Computed values

According to PBEsol, orthorhombic MgZn<sub>2</sub>Se<sub>2</sub>Te (Cmc2<sub>1</sub>) has a lowest optical phonon frequency at Γ (imaginary shown as negative) of 41.92 cm^-1, an average lattice thermal conductivity at 300 K of 7.906 W m-1 K-1 and a directionally averaged lattice thermal conductivity at 300 K without isotope scattering of 8.160 W m-1 K-1.
At the PET-MAD-S 1.6+D3(BJ) (machine-learned potential) level, Rb6Au2IBr3 (C2) shows a formation energy per atom of -1.44 eV atom⁻¹.